DFT results

| compound | space group | case | functional | remark | result |
|---|---|---|---|---|---|
| Ca6Pt5Ag | - | (010)-cut slab, thickness ≈ 7 Å, indexed as {110} in the underlying cubic cell | MVS | doubtful | density of states N(E) averaged over approximately EF ± 0.2 eV 0.273 states/eV per atom |
| SrS3 | - | (100) film, about 13 Å thick, with Te for the outermost S | LDA | - | electron affinity 4.22 eV |
| Ba2Zn | I4/mmm | (110) surface plane, d_slab = 11.5 Å | r2SCAN | - | mean NN distance 3.367 Å; height difference between the highest and lowest nuclei in the film 8.790 Å; min. internuclear distance 3.357 Å |
| Ba5Ga2Bi5 | C2/m | (110) surface, 9.0 Å film | HSE06 | doubtful: it includes the strain energy of another functional's geometry | surface energy per unit area 0.47 J/m^2 |
| NdTlS2 | R-3m | - | HSE06 | - | computed band gap Eg 2.20 eV |
| Nb2CSe2 | - | Si substituting for C in a sheet, 1 in 9 | SG4 | - | workfunction 4.94 eV |
| Sc2Co3Ga | P63/mmc | (10-10) surface, 12.9 Å film | HSE06 | - | workfunction 3.48 eV |
| Rb2PdF3Cl | Amm2 | V_Rb× defect, simulation box of 28 atoms | PBEsol | - | total magnetic moment per cell 1 Bohr magnetons; maximum spin magnetic moment on a single atom 0.154 Bohr magnetons |
| NiCu3 | Pmmn | (001) surface plane, d_slab = 17.2 Å | rev-vdW-DF2 | - | workfunction 5.00 eV |
| Zr2Ti3Al3 | F222 | - | MACE-MPA-0 (machine-learned potential) | - | Hill shear modulus 46.46 GPa; Young's modulus (Voigt–Reuss–Hill average) 122.5 GPa; Γ-point frequency of the computational cell's topmost phonon branch 272.3 cm⁻¹; energy of mixing ΔE_mix (reference states: Ti5Al3 and Zr5Al3, both in space group Fmmm) 13.31 meV atom⁻¹; polycrystalline Poisson's ratio ν (Hill average) 0.318; vL (polycrystal) 6.116 km s⁻¹ |
| CoNi2Cu2 | C2 | - | PET-OMat-S (machine-learned potential) | - | cell volume per atom 11.1 Å^3/atom |
| Cu4Cd2Si2Te5S3 | P1 | - | LDA | doubtful: it includes the strain energy of another functional's geometry | enthalpy of formation -0.24 eV per atom |
| calcium hexafluorotitanate | Fm-3m | (001) surface plane, d_slab = 16.5 Å | HISS | - | computed direct gap Eg,dir 7.986 eV |
| Pb8Sn2S5Se5 | P-1 | S_Se× defect (site 1 of 3), 40-atom host supercell, chemical potentials taken from the elemental phases | PBEsol | - | energy of formation -0.03 eV |
| Mg2CoBr6 | P-31m | free-standing 2D crystal, 2-layer slab | HSE06 | - | maximum spin magnetic moment on a single atom 2.661 Bohr magnetons |
| Zr3S2Se4 | C2/m | - | SevenNet-0+D3(BJ) (machine-learned potential) | without LO-TO splitting | maximum zone-center phonon frequency (no LO-TO splitting) 303 cm⁻¹ |